Simulation summary

DFT-r2SCAN predicts that He at an interstitial site in Hf2InN (space group P6_3/mmc, no. 194) has an interstitial helium binding energy of -3.10 eV, a ΔV on adding one He atom of 5.3 Å³ and a ΔM_tot of the cell on adding one He atom of 0.00 μ_B.

DFT-r2SCAN gives He at an interstitial site in Sc3CuZn2N (space group P4/nmm, no. 129) an interstitial helium binding energy of -2.10 eV, a ΔV on adding one He atom of 8.5 Å³ and a ΔM_tot of the cell on adding one He atom of -0.22 μ_B.

DFT-r2SCAN predicts that He at an interstitial site in Mg4Ta6GeC8 (space group P2/m, no. 10) has an interstitial helium binding energy of -0.46 eV, a ΔV on adding one He atom of 2.9 Å³ and a ΔM_tot of the cell on adding one He atom of 0.00 μ_B.

DFT-r2SCAN predicts that He at an interstitial site in Sc3HfCN4 (space group Cmmm, no. 65) has an interstitial helium binding energy of -0.03 eV, a ΔV on adding one He atom of 0.3 Å³ and a ΔM_tot of the cell on adding one He atom of 0.00 μ_B.